Calculated properties

* C40H24S2 (#2): r²SCAN+rVV10 electron effective mass 1.20 m₀
* Zn(NO3)2·2H2O (P21/c): r²SCAN+rVV10 electron effective mass 5.80 m₀
* CaMnSiO4(OH) (#19): r²SCAN+U electron effective mass 1.60 m₀
* C10H12IN5O3 (#4): r²SCAN+rVV10 electron effective mass 19.00 m₀
* CuIn5Se8 (#111): r²SCAN+rVV10 electron effective mass 0.13 m₀
* PbO (#64): r²SCAN+rVV10 electron effective mass 0.31 m₀
* LiPuSbS4 (#74): r²SCAN+rVV10 electron effective mass 13.00 m₀
* Ba3SnS4 (Pm-3m): r²SCAN+rVV10 electron effective mass 0.26 m₀
* C4H4N2O10V4Zn (#63): r²SCAN+rVV10 electron effective mass 4.50 m₀
* Tl2VBr2Cl4 (C2/m): r²SCAN+U+rVV10 electron effective mass 4.50 m₀
* Cs2Be2AsP (#8): r²SCAN+rVV10 electron effective mass 0.79 m₀
* Ca4Al6PoO12 (I-43m): r²SCAN electron effective mass 0.38 m₀